Calculated properties

We ran LAK on Ni6TiSi4 in P-6m2 and found that its electronic DOS in a window of about ±0.4 eV centered on the Fermi energy is 0.502 states/eV per atom.

When a neutral Al-on-Ga antisite (Al<sub>Ga</sub>) in a sheet of GaAlSe<sub>3</sub> (60-site supercell) is calculated with r2SCAN+D3(BJ)-ATM, the electron affinity is 3.92 eV.